We ran r2SCAN on the (0 0 1) facet of Ba3Sn5 [Cmcm, No. 63] (terminated by 2 Ba, with Sn beneath) and found that its vacuum work function is 2.25 eV.

We ran r2SCAN on the (1 0 1) facet of La3Cu4P4O2 [I4/mmm, No. 139] (terminated by a half-occupied layer of La, with Cu beneath) and found that its vacuum work function is 3.21 eV.

We ran r2SCAN on the (0001) facet of Hf [P6/mmm, No. 191] (terminated by 2 Hf, with Hf beneath) and found that its vacuum work function is 3.35 eV. In experiments on Hf (hcp, P63/mmc), the work function is 3.9 eV (photoemission).

We ran r2SCAN on the (1 0 0) facet of bcc Mg (terminated by a half-occupied layer of Mg, with Mg beneath) and found that its vacuum work function is 3.61 eV. Measurements on Mg (P63/mmc) find a work function of 3.68 eV (polycrystal, photoelectric).

We ran r2SCAN on the (01-12) facet of Zr3Ru4In [R-3m, No. 166] (terminated by a half-occupied layer of Zr, with 2 Ru beneath) and found that its vacuum work function is 3.28 eV.

We ran r2SCAN+rVV10 on the (0001) facet of TlBi2 [P6/mmm, No. 191] (terminated by a half-occupied layer of Tl, with 2 Bi beneath) and found that its vacuum work function is 3.60 eV.

We ran r2SCAN on the (11-20) surface of HoPdIn [P-62m] (ending in Ho over 3 Pd) and found that its vacuum work function is 3.77 eV.

When the (0001) facet of HfZr3Ru4 [R-3m, No. 166] (Zr-terminated, with Ru, Zr, Ru and Hf beneath) is calculated with r2SCAN, the vacuum work function is 2.97 eV.

We ran r2SCAN on the (100) surface of YNiGa [Pnma] (ending in half a plane of Y over Y) and found that its vacuum work function is 2.81 eV.

When the (0 1 1) facet of VFe2B4 [Immm, No. 71] (V-terminated, with Fe beneath) is calculated with r2SCAN, the vacuum work function is 3.63 eV.

We ran r2SCAN on the (1 0 1) facet of Hf2Pd [I4/mmm, No. 139] (Pd-terminated, with Hf beneath) and found that its vacuum work function is 4.24 eV.

We ran r2SCAN on the (1 1 4) facet of Mn3Co4Si [I4/mmm, No. 139] (Mn3Co4Si-terminated, with Mn3Co4Si beneath) and found that its vacuum work function is 4.50 eV.

When the (10-1) surface of AgAsSe [P21] (ending in Ag over AsSe) is calculated with r2SCAN, the vacuum work function is 4.91 eV.

We ran r2SCAN on the (1 0 1) facet of SrAg2 [Imma, No. 74] (Sr-terminated, with 2 Ag beneath) and found that its vacuum work function is 2.24 eV.

When the (0 0 1) facet of Hf4CoP [P4/mcc, No. 124] (terminated by 4 Hf, with CoP beneath) is calculated with r2SCAN, the vacuum work function is 3.96 eV.

We ran r2SCAN on the (1 1 2) facet of Ba2InGa4Al3 [P-4m2, No. 115] (Al-terminated, with Ga beneath) and found that its vacuum work function is 3.58 eV.

When the (1 0 0) facet of La2Fe2Si2C [C2/m, No. 12] (FeSi-terminated, with FeSi beneath) is calculated with r2SCAN, the vacuum work function is 4.53 eV.

When the (011) surface of Mg5CrRh6 [Immm] (ending in half a plane of Mg over Rh, Mg and Rh) is calculated with r2SCAN, the vacuum work function is 3.72 eV.

When the (1 1 0) facet of ErZn12 [I4/mmm, No. 139] (terminated by a half-occupied layer of Zn, with 2 Zn and 2 Zn beneath) is calculated with r2SCAN, the vacuum work function is 4.29 eV.

When the (1 0 0) facet of filled skutterudite CeRu4P12 (CeP4-terminated, with 4 P beneath) is calculated with r2SCAN, the vacuum work function is 4.52 eV.

When the (0001) surface of Y8CoIn3 [P63mc] (ending in 3 Y over 3 In) is calculated with r2SCAN, the vacuum work function is 3.34 eV.

When the (100) surface of Cd2Sn2SbAs3 [C2] (ending in CdSn over 2 As) is calculated with r2SCAN+rVV10, the vacuum work function is 4.19 eV.

We ran r2SCAN on the (0 1 0) facet of NdRhSi2 [Cmcm, No. 63] (terminated by a half-occupied layer of Nd, with Rh beneath) and found that its vacuum work function is 2.67 eV.

When the (0 0 1) facet of Y3RuPd2 [P4/mmm, No. 123] (Pd-terminated, with Y beneath) is calculated with r2SCAN, the vacuum work function is 4.47 eV.